Simulation summary

formula & space group & theory & result \\
\hline
CdInPSe & R3m & r²SCAN+rVV10 & mean Bader effective charge Q$_B$ of Cd 0.74 e; mean Bader effective charge Q$_B$ of In 1.02 e; mean Bader effective charge Q$_B$ of P -0.92 e; mean Bader effective charge Q$_B$ of Se -0.84 e \\
Mg$_3$Si$_4$O$_{12}$ & #9 & r²SCAN+rVV10 & mean Bader effective charge Q$_B$ of Mg 1.76 e; mean Bader effective charge Q$_B$ of Si 3.35 e; mean Bader effective charge Q$_B$ of O -1.56 e \\
Tl2ThI2Br4 & C2/m & r²SCAN+rVV10 & mean Bader effective charge Q$_B$ of Tl 0.71 e; mean Bader effective charge Q$_B$ of Th 2.37 e; mean Bader effective charge Q$_B$ of I -0.59 e; mean Bader effective charge Q$_B$ of Br -0.65 e \\
K2DySbTe4 & P2/m & r²SCAN+rVV10 & mean Bader effective charge Q$_B$ of K 0.79 e; mean Bader effective charge Q$_B$ of Dy 1.79 e; mean Bader effective charge Q$_B$ of Sb 0.76 e; mean Bader effective charge Q$_B$ of Te -1.03 e \\
La4YS5 & I4/m & r2SCAN meta-GGA & mean Bader effective charge Q$_B$ of La 1.55 e; mean Bader effective charge Q$_B$ of Y 1.81 e; mean Bader effective charge Q$_B$ of S -1.61 e \\
OsTaTe$_4$ & #31 & r²SCAN+rVV10 & mean Bader effective charge Q$_B$ of Os -0.36 e; mean Bader effective charge Q$_B$ of Ta 1.40 e; mean Bader effective charge Q$_B$ of Te -0.26 e \\
V2P4S13 & P-1 & r²SCAN+rVV10 & mean Bader effective charge Q$_B$ of V 1.53 e; mean Bader effective charge Q$_B$ of P 1.57 e; mean Bader effective charge Q$_B$ of S -0.72 e \\
Y3GaS & P21/m & r²SCAN+rVV10 & mean Bader effective charge Q$_B$ of Y 1.38 e; mean Bader effective charge Q$_B$ of Ga -2.34 e; mean Bader effective charge Q$_B$ of S -1.79 e \\